C49 TiSi2(110), 10.2 Å film | HSE12s | electronic DOS in a window of about ±0.2 eV centered on the Fermi energy 0.259 states/eV per atom
orthorhombic HgCu2GeS2Te2 in #42 | DFT-r2SCAN | electronic DOS in a window of about ±0.2 eV centered on the Fermi energy 0.071 states/eV per atom | Voigt–Reuss–Hill shear modulus 20.86 GPa | E_Hill 55.92 GPa | ν_H 0.340 | polycrystalline longitudinal elastic wave velocity v_l 3.733 km/s | shear sound speed (polycrystalline) 1.837 km/s
LaCuIn in P-62m | DFT-PBEsol | electronic DOS in a window of about ±0.2 eV centered on the Fermi energy 0.668 states/eV per atom | Voigt–Reuss–Hill shear modulus 27.32 GPa | E_Hill 72.35 GPa | elastic stiffness coefficient c11 97.46 GPa | elastic stiffness coefficient c12 34.76 GPa | elastic stiffness coefficient c13 69.68 GPa
Fe3Al2B2 in Cmmm | optB88-vdW | electronic DOS in a window of about ±0.2 eV centered on the Fermi energy 0.582 states/eV per atom | spin polarisation in the vicinity of the Fermi level 15.38 % | max. atomic spin moment m_s 1.004 μ_B
MgPt2Si2 in C2/m, (010) surface, 10.3 Å film | HISS | electronic DOS in a window of about ±0.2 eV centered on the Fermi energy 0.278 states/eV per atom
Cu5Zn6 in Immm, (010) surface, 9.4 Å film | HSE12s (remark: doubtful) | electronic DOS in a window of about ±0.2 eV centered on the Fermi energy 0.247 states/eV per atom
orthorhombic Al2NiSc(001) in #63, 16.6 Å film | DFT-r2SCAN | electronic DOS in a window of about ±0.2 eV centered on the Fermi energy 0.474 states/eV per atom
tetragonal Ga3PdIr2(110) in #123, 8.2 Å film | DFT-PBEsol (remark: doubtful) | electronic DOS in a window of about ±0.2 eV centered on the Fermi energy 0.530 states/eV per atom
monoclinic Sn2Pt(001) in #14, 12.0 Å film | DFT-r2SCAN | electronic DOS in a window of about ±0.2 eV centered on the Fermi energy 0.369 states/eV per atom
Ni3B in Cmcm, (100) surface, 5.4 Å film | DFT-r2SCAN | electronic DOS in a window of about ±0.2 eV centered on the Fermi energy 0.888 states/eV per atom
CuRu2NbTa2, (110)-oriented film, about 8 Å thick, with Ir for the outermost Ru | DFT-HSE06 | electronic DOS in a window of about ±0.2 eV centered on the Fermi energy 0.447 states/eV per atom
tetragonal Al2Zr3(100) in #136, 11.4 Å film | DFT-r2SCAN | electronic DOS in a window of about ±0.2 eV centered on the Fermi energy 1.127 states/eV per atom
MoCo3Al2 in P4/mmm, (101) surface, 7.9 Å film | BLYP | electronic DOS in a window of about ±0.2 eV centered on the Fermi energy 0.827 states/eV per atom
orthorhombic InRh2Y2(010) in #71, 8.7 Å film | vdW-DF3-opt1 | electronic DOS in a window of about ±0.2 eV centered on the Fermi energy 0.768 states/eV per atom
tetragonal ZnNiY2(110) in #123, 4.8 Å film | HISS | electronic DOS in a window of about ±0.2 eV centered on the Fermi energy 0.532 states/eV per atom
LaPdCuSn2 in P21/m, (010) surface, 13.4 Å film | DFT-HSE06 | electronic DOS in a window of about ±0.2 eV centered on the Fermi energy 0.441 states/eV per atom